First-principles data

BaPbLu4O8 in Amm2, biaxial ε_∥ = -3%, (001) plane by CHGNet 0.3.0 (machine-learned potential) => E(ε) − E(0) 14.91 meV atom⁻¹, mean in-plane stress σ_∥ (positive = tensile) -5.604 GPa
AsS2 in C2/m, on the lattice of SbS2 by PBEsol+D3(BJ) => lowest optical-branch frequency at the BZ center (negative for an imaginary mode) -110.8 cm-1
NiCu2Al in I4/mmm by r2SCAN => ρ_ph(300 K) in the ab plane 6.218 μΩ cm, c-axis resistivity due to electron-phonon scattering at room temperature 6.606 μΩ cm, electron-phonon coupling parameter 0.276, electronic MFP λ_e (T = 300 K) 12.57 nm
Ba2MgS3 in P-3m1 by HSE06 => calculated band gap 2.94 eV